Simulation summary

HSE06 run on MgB9N [#166], B vacancy defect, 18h site at (0.11, 0.89, 0.54) finished: ε(-/2-) − E_v = 2.02 eV, E_c − ε(-/2-) = 0.35 eV
r2SCAN with HSE06 band edges run on cation-ordered rocksalt NbLi3O4, substitutional Cl on the O site, 24g (0.12, 0.12, 0.64), in the defect's most favourable growth limit finished: formation energy (E_F = E_g/2) = 0.76 eV